DFT results

When the gas-phase reaction NbCl5 + SiH4 → NbHCl4 + SiH3Cl is calculated with ωB97M(2)//PBE0-D3(BJ) (remark: not checked against measurements), the reaction enthalpy at 298 K is 23.5 kJ/mol.
We ran r²SCAN+rVV10 on a T-phase (P4mm) KNbO$_{3}$ (001) layer between two grounded Ag (001) contacts (16 cation planes thick, ending in NbO2 below and KO above, fcc Ag strained to fit the film, abrupt single-domain model, polarized toward the top interface) (remark: not checked against measurements; carriers spilled into the film in r2SCAN+rVV10, so barriers and fields reflect a pinned band edge, not the interface) and found that its out-of-plane polarization in the film's middle as a share of the bulk's is 121 %.
We ran harmonic transition-state theory on RPBE//rev-vdW-DF2 on C$_{2}$H$_{6}$* → 2 CH$_{3}$* on Co/Si-terminated CoSi(100) (remark: the reactant is unbound in this method, so this means little) and found that its log10 of the forward rate constant in s⁻¹ (200 °C) is -13.0, its log10 of the forward rate constant in s⁻¹ (300 °C) is -8.6 and its log10 of the forward rate constant in s⁻¹ (400 °C) is -5.5.
When the gas-phase electron-impact dissociative ionization e + CHFI$_{2}$ → CHFI⁺ + I + 2e is calculated with B2GP-PLYP-D3(BJ)//ωB97X-D3(BJ) (remark: this method's mean absolute error is over its lab check's limit), the thermochemical threshold energy at 0 K is 10.12 eV.